DFT results

r2SCAN+D3(BJ) predicts that cinnabar (HgS) in P3221 (+2.25% shear strain between [0001] and [1-100]) has an E_strain of 0.727 meV per atom and a shearing stress of 0.434 GPa.
MS-B86bl predicts that Ti2Ru3Al in P4/mmm, tetragonal (biaxially strained by +1.2% in the (001) plane) (remark: doubtful) has a DOS near EF (about ±0.2 eV) of 0.449 states/eV per atom.
DFT-r2SCAN predicts that ordered Sn0.625Si0.375 in Pm, monoclinic (remark: without LO-TO splitting) has an ω_max(Γ) of 346 cm-1.
DFT-r2SCAN predicts that BaK2SnS2Se2 in C2, monoclinic (remark: doubtful) has a direction-averaged hole mass mh (harmonic mean) of 0.958 m_0.
PET-OMat-S (machine-learned potential) gives Hg3Zn4Se7 in R3, rhombohedral an average volume per atom of 26.4 Å³ per atom.
MVS gives L12 FePt3 in Pm-3m, cubic (biaxially strained by +1.6% in the (001) plane) (remark: not the ground state) a net spin moment of 1.27 Bohr magnetons per atom. Experimentally, unstrained FePt3 (disordered, Fm-3m) has a saturation moment per atom of 1 μB (disordered by plastic deformation, 24.9 at.% Fe).
PET-OMAD-S+D3(BJ) (machine-learned potential) predicts that CuGaTe2 in P-4m2 has a ΔEf of -0.14 eV/atom. When CuGaTe2 (I-42d) is measured, the formation enthalpy is -168.2 kJ/mol.
DFT-HSE06 predicts that Au2In2BiSb in P-4m2, tetragonal (biaxially strained by +1% in the (001) plane) has an average volume per atom of 25.9 Å³ per atom.
DFT-PBEsol gives CuBOSe in Cc, monoclinic (remark: doubtful) a static εr of 16.2.
rSCAN predicts that MgCdTe2 in Pmn21 has a ΔEf of -0.80 eV/atom.
DFT-PBEsol predicts that ordered Mg0.2Zn0.8S0.8Te0.2 in P1, triclinic has a static εr of 9.3.
r2SCAN+D3(BJ) gives ZnBr2 in P42/nmc, tetragonal a computed electronic band gap of 3.57 eV.